* CaPO3F in P21/m: r2SCAN calculated density 2.91 g/cm^3, E_coh per atom 5.53 eV/atom
* CuSe in P4/nmm: PBEsol calculated density 6.49 g/cm^3, DOS at the Fermi level 0.66 per eV per atom; vs observed: CuSe (klockmannite, P63/mmc): density 6.122 g/cm³ (298 K, X-ray density)
* SnZn2Au3 in P-3m1: r2SCAN calculated density 12.50 g/cm^3, E_coh per atom 2.84 eV/atom, DOS at the Fermi level 0.308 per eV per atom
* TaHgS2 in P-6m2: r²SCAN+rVV10 calculated density 8.62 g/cm^3, E_coh per atom 4.70 eV/atom, DOS at the Fermi level 0.476 per eV per atom
* ZrCs2Cl6 in Fm-3m: r²SCAN+rVV10 calculated density 3.45 g/cm^3, decomposition energy ΔEd (compound minus competing phases) -161 meV atom⁻¹, E_coh per atom 4.11 eV/atom; vs observed: density 3.33 g/cm³ (cubic)
* WOBr3 in C2/m: r2SCAN calculated density 5.39 g/cm^3, decomposition energy ΔEd (compound minus competing phases) -9 meV atom⁻¹, E_coh per atom 4.05 eV/atom; vs observed: WOBr3 (phase not stated): density 5.87 g/cm³
* TcTiCsAs2 in I-4m2: r2SCAN calculated density 5.70 g/cm^3, decomposition energy ΔEd (compound minus competing phases) 127 meV atom⁻¹, E_coh per atom 4.08 eV/atom, DOS at the Fermi level 0.67 per eV per atom
* GaLaSrO4 in I4mm: r2SCAN calculated density 6.42 g/cm^3, decomposition energy ΔEd (compound minus competing phases) -5 meV atom⁻¹, E_coh per atom 5.84 eV/atom; vs observed: GaLaSrO4 (K2NiF4 type, I4/mmm): density 6.388 g/cm³
* Ca3Cu2N3 in I4/mmm: r2SCAN calculated density 3.92 g/cm^3, decomposition energy ΔEd (compound minus competing phases) 30 meV atom⁻¹, E_coh per atom 4.23 eV/atom, DOS at the Fermi level 0.51 per eV per atom
* AlHg2Mg2 in I4mm: r2SCAN calculated density 7.87 g/cm^3, decomposition energy ΔEd (compound minus competing phases) 112 meV atom⁻¹, E_coh per atom 1.66 eV/atom, DOS at the Fermi level 0.30 per eV per atom
* AgC4N3 in Ima2: r2SCAN calculated density 2.57 g/cm^3, decomposition energy ΔEd (compound minus competing phases) 507 meV atom⁻¹, E_coh per atom 5.46 eV/atom
* NbAu3Se4 in P-43m: r2SCAN calculated density 7.45 g/cm^3, decomposition energy ΔEd (compound minus competing phases) 62 meV atom⁻¹, E_coh per atom 3.73 eV/atom